Task: estimate the HISS result for an As dangling bond (backed by one Al, one Ga and one In) with added OH near the interface of Al2O3 on As-terminated In0.5Ga0.5As(001) (in the In0.5Ga0.5As layer, 0.8 Å from its lower arsenic-terminated (001) boundary with Al2O3 (interface 2)) (remark: one site in one model; a lower structure may be missing; the passivant doesn't stay bonded at the defect; the defect moves or rebonds away from this site; the same calculation in HSE06 missed its lab check).
Answer: energy of the -1/-2 transition level relative to the valence-band edge of In0.5Ga0.5As 0.59 eV